Calculated properties

compound, space group, system, method, average DOS within approximately ±0.4 eV of the Fermi level [states/eV per atom]
T′-phase lanthanum cuprate, -, "B incorporated on the Cu sublattice, site fraction 1/5", r2SCAN+D3(BJ)-ATM, 0.090
Au₇Bi, Fm3̄m, "Sb incorporated on the Bi sublattice, site fraction 1/4", OFR2, 0.330
antiperovskite Cu₄N, -, -, DFT (LDA), 0.347
BaCu2GaSe4, I-42m, "neutral Ga-on-Se antisite, 32-atom cell", WC, 0.301